Calculated properties

compound, symmetry, theory, result, observed
half-Heusler NbCoSn, -, r2SCAN meta-GGA, density ρ 8.62 g/cm3; decomposition energy (negative if stable) -155 meV/atom; atomization energy per atom 5.07 eV atom⁻¹, "density 8.51 g/cm³ (half-Heusler, polycrystal, 99.86% dense, spark plasma sintered, Archimedes)"
Tb5Ni2Sb, I4/mcm, r2SCAN+rVV10, density ρ 8.97 g/cm3; decomposition energy (negative if stable) 9 meV/atom; N(E_F) 0.76 per eV per atom, -
SmPt3H3, P6_3/mmc, HSE06+D3, density ρ 15.63 g/cm3; decomposition energy (negative if stable) -19 meV/atom, -
CdAlBiTe, R3m, r2SCAN+rVV10, density ρ 5.80 g/cm3; atomization energy per atom 2.58 eV atom⁻¹; N(E_F) 0.193 per eV per atom, -
ScPtP, Pnma, r2SCAN meta-GGA, density ρ 9.50 g/cm3; decomposition energy (negative if stable) -10 meV/atom; atomization energy per atom 5.72 eV atom⁻¹; N(E_F) 0.05 per eV per atom, -
La2InGe2, P4/mbm, r2SCAN+rVV10, density ρ 6.83 g/cm3; decomposition energy (negative if stable) -44 meV/atom; atomization energy per atom 4.72 eV atom⁻¹; N(E_F) 0.46 per eV per atom, -
CdZn3O4, P3m1, r2SCAN meta-GGA, density ρ 6.02 g/cm3; decomposition energy (negative if stable) 56 meV/atom, -
chalcopyrite MgSnAs2, I-42d, r2SCAN meta-GGA, density ρ 4.40 g/cm3; decomposition energy (negative if stable) -40 meV/atom; atomization energy per atom 3.09 eV atom⁻¹, -